First-principles data

When Cd2 S3 Se1 Zn2 (space group C2, no. 5) (at the lattice parameters of Mg2Zn2SeS3) is calculated with DFT (r2SCAN), the mean distance to the nearest neighbour is 2.363 Å and the mean distance from the Cd site to its 4 nearest neighbours is 2.526 Å.

When Rh3 Sn1 (space group P63/mmc, no. 194) (at the lattice parameters of Ni3Sn) is calculated with DFT (r2SCAN), the mean distance to the nearest neighbour is 2.585 Å and the mean distance from the Rh site to its 12 nearest neighbours is 2.605 Å.

When 9R-barium ruthenate (space group R-3m, no. 166) (applied [1-100]–[11-20] shear of +1.8%) is calculated with DFT (r2SCAN), the mean distance to the nearest neighbour is 2.160 Å, the shortest distance from Ba to its first shell of neighbours is 2.853 Å and the longest distance from Ba to its first shell of neighbours is 2.987 Å.

We ran hybrid DFT (HSE06) on ordered Zn0.5Hg0.5S (space group Pmn21, no. 31) (+1.5% equibiaxial strain in (001), other strain components zero) and found that its mean distance to the nearest neighbour is 2.432 Å, its shortest distance from Zn to its first shell of neighbours is 2.403 Å and its longest distance from Zn to its first shell of neighbours is 2.452 Å.

We ran DFT (r2SCAN) on Ta3Ru (space group Fm-3m) (on the lattice of Ta3Nb) and found that its mean distance to the nearest neighbour is 2.862 Å and its mean distance from the Ru site to its 8 nearest neighbours is 2.862 Å.

We ran DFT (r2SCAN) on M'-yttrium tantalate (-1.5% equibiaxial strain in (010), other strain components zero) and found that its mean distance to the nearest neighbour is 1.961 Å, its shortest distance from Ta to its first shell of neighbours is 1.860 Å and its longest distance from Ta to its first shell of neighbours is 2.200 Å.

When Ge1 Ni1 O3 (space group R3c, no. 161) (at the lattice parameters of NiSnO3) is calculated with DFT (r2SCAN), the mean distance to the nearest neighbour is 1.915 Å and the mean distance from the Ge site to its 6 nearest neighbours is 2.041 Å.

When Al3 As6 B2 In1 (space group P3m1, no. 156) (at the lattice parameters of InAl3B2P6) is calculated with DFT (r2SCAN), the mean distance to the nearest neighbour is 2.224 Å and the mean distance from the As site to its first shell of neighbours is 2.277 Å.

When Fe1 Hf1 In1 Ir1 (space group F-43m, no. 216) (+2.4% equibiaxial strain in (110), other strain components zero) is calculated with DFT (r2SCAN), the mean distance to the nearest neighbour is 2.766 Å, the shortest distance from Fe to its first shell of neighbours is 2.764 Å and the longest distance from Fe to its first shell of neighbours is 2.817 Å.

When Cs2 Se4 Tl1 V1 (space group I-42m, no. 121) (uniaxially strained by -2.25% along [110], zero transverse strain) is calculated with hybrid DFT (HSE06), the mean distance to the nearest neighbour is 2.693 Å, the shortest distance from Se to its first shell of neighbours is 2.269 Å and the longest distance from Se to its first shell of neighbours is 2.273 Å.

When Au1 Pd1 (space group Pmmn, no. 59) (at the lattice parameters of AuCu) is calculated with DFT (r2SCAN), the mean distance to the nearest neighbour is 2.666 Å and the mean distance from the Pd site to its 11 nearest neighbours is 2.717 Å.

When tungsten trioxide (space group Pbcm, no. 57) (uniaxially strained by +1.5% along [100], zero transverse strain) is calculated with hybrid DFT (HSE06), the mean distance to the nearest neighbour is 1.784 Å, the shortest distance from O to its first shell of neighbours is 1.739 Å and the longest distance from O to its first shell of neighbours is 1.888 Å.

We ran DFT (r2SCAN) on Au1 In1 Zr1 (space group F-43m, no. 216) (at the lattice parameters of TiAuIn) and found that its mean distance to the nearest neighbour is 2.726 Å and its mean distance from the Zr site to its 4 nearest neighbours is 2.726 Å.

We ran DFT (r2SCAN) on Cu2 Hg1 Ir1 (space group P4/mmm, no. 123) (at the lattice parameters of Cu2IrZn) and found that its mean distance to the nearest neighbour is 2.586 Å and its mean distance from the Hg site to its 12 nearest neighbours is 2.613 Å.

When Cu1 Nb1 Zn1 (space group P-6m2, no. 187) (at the lattice parameters of NbIrZn) is calculated with DFT (r2SCAN), the mean distance to the nearest neighbour is 2.602 Å and the mean distance from the Cu site to its 11 nearest neighbours is 2.756 Å.

When NiPdAu2In8 (space group I4/mmm) (on the lattice of NiPdAu2Sn8) is calculated with DFT (r2SCAN), the mean distance to the nearest neighbour is 2.767 Å and the mean distance from the In site to its 10 nearest neighbours is 3.095 Å.